DFT results

Y8Ge5Sn [No. 82]
functional: HSE06 hybrid DFT
C33: 155.6 GPa
C44: 38.41 GPa
ν_H: 0.232

La4SrTe5 [No. 139]
functional: DFT (PBEsol)
C33: 140.8 GPa
C44: 10.13 GPa
ν_H: 0.304

Ru2CsAs2 [No. 139]
functional: DFT (PBEsol)
C33: 50.74 GPa
C44: 25.72 GPa
ν_H: 0.274
longitudinal wave velocity of the polycrystalline aggregate: 3.258 km/s
transverse acoustic velocity v_T in polycrystalline form: 1.818 km/s
elastic Debye temperature θ_D: 210.8 K

Ag6LaSr2 [No. 191]
functional: DFT (PBEsol)
C33: 49.28 GPa
C44: 20.45 GPa
ν_H: 0.338
longitudinal wave velocity of the polycrystalline aggregate: 3.244 km/s
transverse acoustic velocity v_T in polycrystalline form: 1.604 km/s
elastic Debye temperature θ_D: 183.8 K

RuSc4Mg3 [No. 123]
functional: DFT (PBEsol)
C33: 63.72 GPa
C44: 52.29 GPa
ν_H: 0.263
longitudinal wave velocity of the polycrystalline aggregate: 5.562 km/s
transverse acoustic velocity v_T in polycrystalline form: 3.154 km/s
elastic Debye temperature θ_D: 377.1 K

AlGa2LaMg [No. 119]
functional: DFT (PBEsol)
C33: 111.2 GPa
C44: 45.16 GPa
ν_H: 0.241
longitudinal wave velocity of the polycrystalline aggregate: 4.928 km/s
transverse acoustic velocity v_T in polycrystalline form: 2.880 km/s
elastic Debye temperature θ_D: 345.3 K

SnMgK2Te4 [No. 121]
functional: DFT (PBEsol)
C33: 51.19 GPa
C44: 10.07 GPa
ν_H: 0.252
longitudinal wave velocity of the polycrystalline aggregate: 2.741 km/s
transverse acoustic velocity v_T in polycrystalline form: 1.578 km/s
elastic Debye temperature θ_D: 162.9 K

Zn2BaAsSb [No. 129]
functional: DFT-LDA
C33: 106.5 GPa
C44: 35.92 GPa
ν_H: 0.306
longitudinal wave velocity of the polycrystalline aggregate: 3.797 km/s
transverse acoustic velocity v_T in polycrystalline form: 2.009 km/s
elastic Debye temperature θ_D: 236.1 K

NiHfAs2 [P4/nmm]
functional: DFT-LDA
C33: 221.6 GPa
C44: 79.66 GPa
ν_H: 0.309
longitudinal wave velocity of the polycrystalline aggregate: 4.851 km/s
transverse acoustic velocity v_T in polycrystalline form: 2.549 km/s
elastic Debye temperature θ_D: 342.4 K

CsPbTlBr6 [P312]
functional: DFT (PBEsol)
C33: 8.32 GPa
C44: 4.50 GPa
ν_H: 0.370
longitudinal wave velocity of the polycrystalline aggregate: 1.743 km/s
transverse acoustic velocity v_T in polycrystalline form: 0.791 km/s
elastic Debye temperature θ_D: 76.21 K

TiCuGeSi [P4/nmm]
functional: DFT (PBEsol)
C33: 206.5 GPa
C44: 106.7 GPa
ν_H: 0.235
longitudinal wave velocity of the polycrystalline aggregate: 6.414 km/s
transverse acoustic velocity v_T in polycrystalline form: 3.775 km/s
elastic Debye temperature θ_D: 517.9 K

Ru4MnV5 [No. 123]
functional: DFT (PBEsol)
C33: 378.3 GPa
C44: 103.1 GPa
ν_H: 0.342
longitudinal wave velocity of the polycrystalline aggregate: 6.588 km/s
transverse acoustic velocity v_T in polycrystalline form: 3.225 km/s
elastic Debye temperature θ_D: 461.3 K

NiY6Si2 [No. 189]
functional: r2SCAN meta-GGA
C33: 86.51 GPa
C44: 44.07 GPa
ν_H: 0.324
longitudinal wave velocity of the polycrystalline aggregate: 4.527 km/s
transverse acoustic velocity v_T in polycrystalline form: 2.308 km/s
elastic Debye temperature θ_D: 264.1 K

In6GaN7 [I-4m2]
functional: DFT (PBEsol)
C33: 185.2 GPa
C44: 84.39 GPa
ν_H: 0.321
empirically predicted hardness H_V: 8.652 GPa

Al4Cu2Ni3Pt [No. 156]
functional: DFT (PBEsol)
C33: 297.6 GPa
C44: 40.12 GPa
ν_H: 0.356
longitudinal wave velocity of the polycrystalline aggregate: 5.375 km/s
transverse acoustic velocity v_T in polycrystalline form: 2.540 km/s
elastic Debye temperature θ_D: 356.4 K

Sc2ZrAlC [P4/mmm]
functional: r2SCAN meta-GGA
C33: 296.3 GPa
C44: 86.85 GPa
ν_H: 0.181
longitudinal wave velocity of the polycrystalline aggregate: 7.835 km/s
transverse acoustic velocity v_T in polycrystalline form: 4.889 km/s
elastic Debye temperature θ_D: 609.0 K

NiIr2Ti3Si3 [No. 189]
functional: r2SCAN meta-GGA
C33: 274.2 GPa
C44: 92.46 GPa
ν_H: 0.343
longitudinal wave velocity of the polycrystalline aggregate: 5.855 km/s
transverse acoustic velocity v_T in polycrystalline form: 2.862 km/s
elastic Debye temperature θ_D: 398.7 K

Ga2La [No. 191]
functional: DFT (PBEsol)
C33: 105.3 GPa
C44: 60.19 GPa
ν_H: 0.195
longitudinal wave velocity of the polycrystalline aggregate: 4.734 km/s
transverse acoustic velocity v_T in polycrystalline form: 2.913 km/s
elastic Debye temperature θ_D: 336.1 K

AlAuNiHf [No. 164]
functional: DFT (PBEsol)
C33: 270.1 GPa
C44: 70.67 GPa
ν_H: 0.303
longitudinal wave velocity of the polycrystalline aggregate: 4.665 km/s
transverse acoustic velocity v_T in polycrystalline form: 2.478 km/s
elastic Debye temperature θ_D: 327.0 K

AuBa2O2I [No. 166]
functional: BEEF-vdW
C33: 58.45 GPa
C44: 11.03 GPa
ν_H: 0.333
longitudinal wave velocity of the polycrystalline aggregate: 3.016 km/s
transverse acoustic velocity v_T in polycrystalline form: 1.510 km/s
elastic Debye temperature θ_D: 162.1 K

Sn2CdBeP4 [No. 82]
functional: DFT (PBEsol)
C33: 109.8 GPa
C44: 50.37 GPa
ν_H: 0.271
longitudinal wave velocity of the polycrystalline aggregate: 5.213 km/s
transverse acoustic velocity v_T in polycrystalline form: 2.922 km/s
elastic Debye temperature θ_D: 344.7 K

AcFBrI [No. 160]
functional: rVV10
C33: 27.49 GPa
C44: 7.80 GPa
ν_H: 0.288

Zn2Co3Ge2 [No. 166]
functional: DFT (PBEsol)
C33: 242.3 GPa
C44: 59.49 GPa
ν_H: 0.311
longitudinal wave velocity of the polycrystalline aggregate: 5.505 km/s
transverse acoustic velocity v_T in polycrystalline form: 2.883 km/s
elastic Debye temperature θ_D: 413.8 K

Pt3CaP [No. 107]
functional: DFT (PBEsol)
C33: 287.7 GPa
C44: 59.93 GPa
ν_H: 0.342
longitudinal wave velocity of the polycrystalline aggregate: 4.371 km/s
transverse acoustic velocity v_T in polycrystalline form: 2.142 km/s
elastic Debye temperature θ_D: 278.0 K